SiO2 on Si0.75Ge0.25(001) biaxially strained to the Si lattice constant, Ge atom (bonded to 4 Si at 2.41 to 2.66 Å; 2.4 Å from the defect's centre; 2.3 Å into the Si0.75Ge0.25 from the interface) at a Ge vacancy (charge 0; 0.5 Å into the Si0.75Ge0.25 from the interface) in a stack by HSE06 ΔSCF (remark: atoms' shifts narrowly missed their lab check; one small model of the interface; the alloy is an ordered stand-in; atoms move off their sites) => Ge 2p core-level shift relative to the same atom in the defect-free structure 0.17 eV